{"formula": "gadolinium orthovanadate", "sg": "I4₁/a", "xc": "r2SCAN meta-GGA", "elongation of the equilibrium shape": 1, "flatness of the equilibrium shape": 1.26, "share of the equilibrium shape on its main form of face [%]": 30, "mean surface energy of the equilibrium shape [J/m²]": 0.99, "formation energy of a 5 nm particle [eV per atom]": -3.133, "sphericity of the equilibrium shape": 0.942}
{"formula": "Ca₈Mg₈ZrO₄(AsO₄)₇F₈", "sg": "C2", "case": "(110)-oriented surface", "xc": "r2SCAN meta-GGA", "remark": "may be polar", "surface energy [J/m2]": 1.00}